{"formula": "ordered Sc0.5Al0.5N", "sg": "No. 123", "xc": "DFT (r2SCAN)", "a-axis lattice constant [Å]": 3.049, "unit cell dimension c [Å]": 4.324, "mass density [g/cc]": 4.128, "average nearest-neighbor distance ⟨dNN⟩ [Å]": 2.156}